Simulation summary

Formula; Case; Theory; Remark; Result
ZrO2(-111) (monoclinic, hydroxylated, bridging OH at 4.5 nm⁻²); "surface Zr atom (bonded to 6 O, and to N of the adsorbate; 1.3 Å below the adsorbate-free surface's top heavy atom) beside the adsorbed product of the step O-H* + O-Hf(NEtMe)3* → (O)2Hf(NEtMe)2* + HNEtMe (earlier: Hf(NEtMe)4 binds at O-H and loses NEtMe as HNEtMe), at a coverage of 0.75/nm²"; HSE06 ΔSCF on r2SCAN+rVV10 geometries; "its lab check passed, but had no case like this; the product may have lower forms; less sure for a transition metal in a compound"; core-level Zr 3d5/2 binding-energy shift (relative to the substrate's own line) -0.11 eV
hydroxylated hexagonal La2O3(0001) (10.0 OH/nm²); "Zr atom (in C4H12N2Zr; bonded to 2 N, and to 3 O of the surface) of the adsorbed product of the step O-H* + O-Zr(NMe2)3* → (O)2Zr(NMe2)2* + HNMe2 (earlier: Zr(NMe2)4 binds at O-H and loses NMe2 as HNMe2), at a coverage of 0.83/nm²"; HSE06 ΔSCF on r2SCAN+rVV10 geometries; "not checked against measurements; one of several forms of this termination; the surface is metastable, as it has a lower form; the product may have lower forms; a little less sure, as it converged slowly; less sure for a transition metal in a compound"; core-level Zr 3d5/2 binding-energy shift (relative to Zr bonded to 4 N in gaseous Zr(NMe2)4) -1.51 eV